DFT results

When Sc2Ir4PtAlB2 in P4/mbm is calculated with r2SCAN, the formation energy is -0.96 eV per atom.

When Ce2CoIn8 in P4/mmm is calculated with PBE, the formation energy is -0.32 eV per atom.

When Hf2GeO6 in P21/c is calculated with PBE, the formation energy is -2.78 eV per atom.

We ran r2SCAN+rVV10 on Tl2Cd3(CN2)4 in C2/m and found that its formation energy is -0.01 eV per atom.

We ran HSE06 on Na2LiSb in F-43m and found that its formation energy is -0.55 eV per atom.

When AlHTe in Pnnm is calculated with HSE06, the formation energy is -0.32 eV per atom.

As measured, TiCl3 (phase not stated) has a formation enthalpy of -172.4 kcal/mol (298 K, reaction calorimetry). When TiCl3 in P-1 is calculated with rev-vdW-DF2, the formation energy is -1.80 eV per atom.

When WMoF6 in P21/c is calculated with r2SCAN, the formation energy is -2.40 eV per atom.

We ran r2SCAN on BaCuGe in P63/mmc and found that its formation energy is -0.41 eV per atom.

We ran r2SCAN+rVV10 on GdPtCu3Zn in R3m and found that its formation energy is -0.45 eV per atom.

We ran r2SCAN+rVV10 on AgSn3SbTe5 in P3m1 and found that its formation energy is -0.19 eV per atom.

When LuScCl3 in C2/m is calculated with HSEsol, the formation energy is -1.98 eV per atom.